DFT results

Formula & Space group & Functional & Mean imaginary dielectric constant ε₂ due to interband transitions at wavelengths of 800 to 2500 nm \\
\hline
RuSmGe & Pnma, No. 62 & DFT (r2SCAN) & 28 \\
Ir4GaAl3 & P4/mmm & DFT (r2SCAN) & 25 \\
CuNi3 & R-3m, No. 166 & DFT (r2SCAN) & 38 \\
PtBaP2 & P2/m, No. 10 & DFT (r2SCAN) & 4.5 \\
YCu3P2 & C2/m & DFT (r2SCAN) & 15 \\
AgPd3Mg2 & P4/mmm, No. 123 & DFT (r2SCAN) & 19 \\
W4B3 & C2/m, No. 12 & DFT (r2SCAN) & 42 \\
In2AuZr3 & P4/mmm, No. 123 & DFT (r2SCAN) & 37 \\
RuBaSi & Cmcm, No. 63 & r²SCAN+rVV10 & 17 \\
Au2Cu2Ni & C2/m, No. 12 & DFT (r2SCAN) & 24 \\
Ga2ZnFeBa & P4/mmm, No. 123 & DFT (r2SCAN) & 19 \\
AgCo2Zr6 & Immm, No. 71 & DFT (r2SCAN) & 50 \\
Th4SiPTe2 & P2/m & r²SCAN+rVV10 & 18 \\
NiMnCaP2 & I-4m2, No. 119 & DFT (r2SCAN) & 21 \\
Ni5HfSi & P4/mmm, No. 123 & DFT (r2SCAN) & 28 \\
ScZrC & C2/m & DFT (r2SCAN) & 20 \\
TiTe2 & P6_3mc, No. 186 & r²SCAN+rVV10 & 20 \\
RuMg2LaSr & P4/mmm, No. 123 & DFT (r2SCAN) & 20 \\
RhNiTa & P6_3/mmc, No. 194 & DFT (r2SCAN) & 45 \\
ErMnGe & Pnma & DFT (r2SCAN) & 24 \\
Ir2LaGe2 & I4/mmm, No. 139 & DFT (r2SCAN) & 19 \\
Ag2SrBS4 & I-42m, No. 121 & DFT (r2SCAN) & 8.3 \\
Pt3Co2Ti4 & P-3m1, No. 164 & DFT (r2SCAN) & 32 \\
SnIn2Sr2 & C2/m, No. 12 & DFT (r2SCAN) & 19 \\
Pd4Cu3Sn & P4/mmm & DFT (r2SCAN) & 34 \\
Ga2Au7CuSb2 & I4/mmm, No. 139 & DFT (r2SCAN) & 54 \\
CsCl-type PtZr & - & DFT (r2SCAN) & 29 \\
RhMn2Cr & P4/mmm, No. 123 & DFT (r2SCAN) & 31 \\
Hf2TiAuC & P4/mmm & DFT (r2SCAN) & 16 \\
Fe2NiIr & I4/mmm & DFT (r2SCAN) & 41 \\
Co6MgGe6 & Immm, No. 71 & DFT (r2SCAN) & 20 \\
YTiNi & P4/nmm & DFT (r2SCAN) & 23 \\